Calculations on TaSn2S2Se4 (space group C2/m) with rev-vdW-DF2 yield an E_form of -0.52 eV atom⁻¹.
With SevenNet-l3i5 (machine-learned potential), we obtain for Al4Zr3O12 (space group R-3) a V/N of 10.8 Å^3/atom.
Calculations on a sheet of P2S3 (space group Pmn21) (1 layer) with HSE12s yield a calculated band gap of 3.60 eV.
Calculations on substitutional Y on the Zr site (YZr) (12-fold site) in Zr5Te4 (space group I4/m) (1/15 substitution) with DFT-HSE06 yield a substitution energy E_sub of 0.57 eV.
With DFT-PBEsol, we obtain for Ga2Al10As7PSb4 (space group Cm) a mass density of 4.064 g/cc, a mean nearest-neighbour distance of 2.493 angstrom, a cell length a of 41.23 angstrom, a b of 4.118 angstrom, a c-axis lattice parameter of 7.093 angstrom and a lattice angle β of the conventional cell of 99.89 °.
With DFT-r2SCAN, we obtain for substitutional Cl on the P site (ClP) in chalcopyrite MgGeP2 (1/16 substitution) a calculated largest gap near EF of 0.665 eV and a calculated occupied-unoccupied gap of 0.665 eV. Experimentally, undoped MgGeP2 (sphalerite, F-43m) has a band gap of 2.0 eV.
With GAM, we obtain for SrMg2F6(10-11) surface (space group P-31m) (d_slab = 13.6 Å) an ionisation energy of 8.00 eV.
With DFT-HSE06, we obtain for Fe2Co2Ni (space group I4mm) a calculated band gap of 0.00 eV.